DFT results

Task: estimate the HSE06 hybrid DFT result for Co4Ga3Mg(11-20) surface in R-3m (film thickness 4.0 Å) (remark: doubtful: it includes the strain energy of another functional's geometry).
Answer: γ_surf 0.68 J m-2

Task: estimate the MACE-MPA-0 (machine-learned potential) result for Ir8Pt(1 0 1) surface in I4/mmm (film thickness 3.5 Å).
Answer: γ_surf 2.56 J m-2

Q: What does DFT (PBEsol) give for CrGeMnV(1 1 0) surface in F-43m (film thickness 8.1 Å) (remark: doubtful)?
A: The γ_surf is 2.37 J m-2.

Q: What does r2SCAN+rVV10 give for Ga3MgNi4(10-10) surface in R-3m (film thickness 5.9 Å)?
A: The γ_surf is 1.91 J m-2.

Task: estimate the r2SCAN meta-GGA result for Mg3S5SeZn3(0 1 0) surface in Cm (film thickness 11.8 Å).
Answer: γ_surf 0.61 J m-2

Task: estimate the r2SCAN meta-GGA result for AlNTi(1 0 0) surface in I-4m2 (film thickness 6.2 Å).
Answer: γ_surf 1.13 J m-2

Task: estimate the HSE06 hybrid DFT result for the (100) surface of PdCuIn4 in I422 (13.2 Å film) (remark: doubtful: it includes the strain energy of another functional's geometry).
Answer: γ_surf 0.81 J m-2

Q: What does BEEF-vdW give for the (110) surface of NiZnAl4 in I41/amd (10.2 Å film) (remark: doubtful: it includes the strain energy of another functional's geometry)?
A: The γ_surf is 1.31 J m-2.

Q: What does DFT-LDA give for the (010) surface of ScPb2BiO6 in P21/c (11.7 Å film) (remark: doubtful: it includes the strain energy of another functional's geometry)?
A: The γ_surf is 1.04 J m-2.

Task: estimate the HSE06 hybrid DFT result for AlO6ScY2(0 1 0) surface in P2_1/c (film thickness 11.1 Å).
Answer: γ_surf 1.38 J m-2

Task: estimate the DFT (PBEsol) result for monoclinic AlNbO4(0 0 1) surface (film thickness 18.5 Å).
Answer: γ_surf 0.84 J m-2

Task: estimate the r2SCAN+rVV10 result for F6MnNaRb2(1 0 0) surface in I4/mmm (film thickness 5.9 Å) (remark: doubtful: it includes the strain energy of another functional's geometry).
Answer: γ_surf 0.53 J m-2

Q: What does r2SCAN meta-GGA give for AlIr2SbTa2(1 1 0) surface in I-42d (film thickness 6.4 Å)?
A: The γ_surf is 2.36 J m-2.

Q: What does r2SCAN meta-GGA give for GaHf5Mn4(1 1 0) surface in P4/mmm (film thickness 8.9 Å)?
A: The γ_surf is 1.65 J m-2.

Task: estimate the HSE06 hybrid DFT result for Hf2N3Y2(0 0 1) surface in C2/m (film thickness 16.4 Å) (remark: doubtful: it includes the strain energy of another functional's geometry).
Answer: γ_surf 1.78 J m-2

Task: estimate the SevenNet-l3i5 (machine-learned potential) result for AgGd2Zn(1 1 0) surface in P4/mmm (film thickness 10.1 Å).
Answer: γ_surf 0.64 J m-2

Q: What does DFT (PBEsol) give for As3B5Sb2(1 0 0) surface in C2 (film thickness 15.7 Å)?
A: The γ_surf is 1.66 J m-2.

Task: estimate the r2SCAN meta-GGA result for At3CsK2(10-10) surface in P-3m1 (film thickness 13.5 Å).
Answer: γ_surf 0.26 J m-2

Task: estimate the SevenNet-l3i5 (machine-learned potential) result for SSbSc2(10-10) surface in R-3m (film thickness 9.9 Å).
Answer: γ_surf 1.02 J m-2

Q: What does MS-B86bl give for As2W(0 1 0) surface in Cmc2_1 (film thickness 5.9 Å) (remark: doubtful: it includes the strain energy of another functional's geometry)?
A: The γ_surf is 0.88 J m-2.

Task: estimate the r2SCAN meta-GGA result for Hf3Si2(1 0 0) surface in P4/mbm (film thickness 17.4 Å).
Answer: γ_surf 2.48 J m-2

Task: estimate the SG4 result for C5HfZr4(1 1 0) surface in I4/mmm (film thickness 9.3 Å) (remark: doubtful: it includes the strain energy of another functional's geometry).
Answer: γ_surf 1.92 J m-2

Task: estimate the HSE06 hybrid DFT result for Ge3MoPt2(1 1 0) surface in Pmc2_1 (film thickness 10.1 Å) (remark: doubtful: it includes the strain energy of another functional's geometry).
Answer: γ_surf 1.71 J m-2

Q: What does PET-OMat-S (machine-learned potential) give for Au3Y4Zn(1 1 0) surface in P4/mmm (film thickness 10.1 Å)?
A: The γ_surf is 0.89 J m-2.

Task: estimate the DFT (PBEsol) result for CaSr4Zn(1 1 0) surface in P4/mmm (film thickness 11.1 Å).
Answer: γ_surf 0.45 J m-2

Q: What does r2SCAN meta-GGA give for AlBNP(11-20) surface in P3m1 (film thickness 4.7 Å)?
A: The γ_surf is 1.51 J m-2.

Q: What does r2SCAN meta-GGA give for GeRu2Si(1 1 0) surface in Fm-3m (film thickness 4.2 Å)?
A: The γ_surf is 1.63 J m-2.

Q: What does r2SCAN+rVV10 give for CrTi2Zn(1 1 0) surface in P4/mmm (film thickness 4.3 Å)?
A: The γ_surf is 2.36 J m-2.

Q: What does PET-OMAD-S (machine-learned potential) give for Al3Au2Hf3Ir(10-10) surface in P-62m (film thickness 11.6 Å)?
A: The γ_surf is 1.94 J m-2.

Q: What does TPSS give for InIrMgZr(1 1 0) surface in F-43m (film thickness 9.3 Å) (remark: doubtful: it includes the strain energy of another functional's geometry)?
A: The γ_surf is 1.62 J m-2.

Q: What does DFT (PBEsol) give for hexagonal H3O3Y(0001) surface (film thickness 7.0 Å)?
A: The γ_surf is 0.64 J m-2.

Task: estimate the DFT (PBEsol) result for the (11-20) surface of SrSn2Te3 in P-3m1 (9.0 Å film).
Answer: γ_surf 0.37 J m-2